According to GFN1-xTB (tight binding), SnGe4CSi14 (P1) has a harmonic mean of the directional hole effective masses of 0.334 m0 and a mixing enthalpy with respect to P1 Ge$_{2}$CSi$_{7}$ and P1 SnGe$_{2}$Si$_{7}$ of -6.209 meV/atom.
According to DFT (PBEsol), a (10$\bar{1}$1) slab of Ga$_{2}$Li$_{3}$ (R$\bar{3}$m, no. 166) (10.9 Å slab) has a γ$_{surf}$ of 0.82 J m⁻².
At the vdW-DF-cx level, a neutral Ge vacancy (site 6 of 8) in SnSi3Ge4 (Cm) (48-atom cell) (remark: doubtful: the moment doesn't fit the electron count, so bands are partly filled on this k-mesh) shows a total spin magnetic moment of the cell of 0.935 μ_B and a largest atomic spin magnetic moment of 0.157 μ_B.
According to r²SCAN+D3(BJ), a 2D sheet of MoO$_{5}$V (P4/n, no. 85) (number of layers: 1) has an E$_{vac}$ − E$_{VBM}$ of 6.29 eV.
According to DFT (PBEsol), AlInSe2 (P1) has a calculated bandgap of 1.44 eV.
At the DFT (PBEsol) level, O$_{7}$Sc$_{2}$Ti$_{2}$ (C2/m, no. 12) shows a volume of 13.0 Å^3/atom.
At the DFT (LDA) level, a sheet of TiOCl (Pmmn) (2 layers) shows a N(E) within ~0.2 eV of E$_{F}$ of 0.505 states/eV per atom.
According to DFT (PBE), a (1 1 1) slab of bcc Fe (8.9 Å slab) has a work function φ of 3.58 eV. Experimentally, it has a work function of 4.81 eV (bcc, single crystal, (111) face, photoemission).
According to SevenNet-0 (machine-learned potential), Sn2AsP (P4/mmm) has a volume of 23.1 Å^3/atom.
At the MACE-MPA-0 (machine-learned potential) level, the (11-20) surface of MgCdZnO3 (P3m1) (6.6 Å film) shows a γ$_{surf}$ of 0.86 J m⁻².
At the DFT (r2SCAN) level, C$_{5}$HfTa$_{4}$ (Immm, no. 71) shows a N(E) within ~0.4 eV of E$_{F}$ of 0.283 states/eV per atom.
According to DFT (r2SCAN), a neutral Ti vacancy in BeTiB (P-6m2) (24-atom cell, from the pure elements) (remark: doubtful: it includes the strain energy of another functional's geometry) has a formation energy E$_{f}$ of 5.83 eV.
According to DFT (PBEsol), Co$_{6}$Fe$_{2}$NiSi$_{3}$ (P$\bar{3}$m1, no. 164) has an a-axis length of 3.905 Å and a c of 9.601 Å.
At the DFT (PBEsol) level, Al$_{6}$As$_{8}$GaIn (P1, no. 1) shows a volume of 23.5 Å^3/atom.
At the r²SCAN+D3(BJ)-ATM level, BrCl$_{3}$N$_{4}$Ti$_{4}$ (Fmm2, no. 42) shows a calculated bandgap of 0.89 eV.
According to HSEsol, a (11$\bar{2}$0) slab of hexagonal delafossite CuO$_{2}$Sc (4.8 Å slab) has an electron affinity (EA) of 1.59 eV.